Simulation summary

Calculations on the (010) face of manganese nitride MnN in Cm, no. 8 with DFT-r2SCAN yield an adsorption energy of the undissociated H₂O molecule with the r²SCAN meta-GGA of -0.48 eV.

Calculations on the manganese tantalum selenide MnTa₃Se₆ in P6₃22, no. 182 with r2SCAN+rVV10 yield a heat of formation of -0.96 eV atom⁻¹.

With r2SCAN+rVV10, we obtain for Mg2MnN2 in C2/m a D_calc of 3.74 g/cm^3, a formation energy ΔEcp relative to the most competing phases of 71 meV atom⁻¹ and a cohesive energy of 4.13 eV atom⁻¹.

Calculations on Bi₃Na₃Se₄S₂ in P3̄m1, no. 164 with r2SCAN+rVV10 yield a magnetic moment per atom of 0.00 μB/atom.

With DFT-HSE06, we obtain for BeB2O4 in Cc a magnetic moment per atom of 0.00 μB/atom.

Calculations on AlBeZnAgTe₄ in I4̄, no. 82 with r2SCAN+rVV10 yield a volume of 27.6 Å³/atom.

With DD-RSH-CAM with spin-orbit coupling, we obtain for Zn₅O₄F₂ in Pmn2₁, no. 31 a theoretical DD-RSH-CAM minimum direct gap minus fundamental gap of 0.00 eV.

Calculations on SiO₂ in Pm3̄m, no. 221 (ion: Cu, by: interstitial, directions: 1) with r2SCAN (on a learned potential's structures, which DFT didn't relax again where its forces were small, with any size correction from that potential's own relaxations) yield a diffusion barrier of interstitial copper along the most favourable path of 1.58 eV.

With r2SCAN+rVV10, we obtain for Rb2ScHfO3N in Pmm2 a volume of 14.9 Å³/atom.

With DFT-r2SCAN, we obtain for the lithium titanium nitride Li₃Ti₈N₁₂ in Cmmm, no. 65 a magnetic moment per atom of 0.00 μB/atom.

Calculations on Al2Ge3Se2 in R-3m with r2SCAN+rVV10 yield a magnetic moment per atom of 0.00 μB/atom.

With r2SCAN+U, we obtain for the chromium titanium oxide CrTiO₃ in P1̄, no. 2 a D_calc of 4.78 g/cm^3 and a formation energy ΔEcp relative to the most competing phases of 25 meV atom⁻¹.

Calculations on the magnesium scandium aluminum oxide MgSc₄Al₆O₁₆ in C2, no. 5 with DD-r2SCANH yield a theoretical band gap of 7.05 eV.

With DFT-PBEsol, we obtain for CsLuY2Zr2N6 in P-3m1 a D_calc of 7.16 g/cm^3 and a formation energy ΔEcp relative to the most competing phases of 30 meV atom⁻¹.

Calculations on stage-1 KC₈ with DFT-r2SCAN yield a volume of 12.5 Å³/atom.

With DFT-HSE06, we obtain for Ba₅O₄F₂ in P3̄m1, no. 164 a theoretical direct band gap of 3.75 eV.